Computed values

Compound, Symmetry, Functional, Result
orthorhombic CuHg2GaS4, Ama2, hybrid DFT (HSE06), theoretical band-gap energy 0.86 eV
tetragonal LiZr4TiGe4, P4/m, DFT (PBEsol), enthalpy of formation -0.78 eV/atom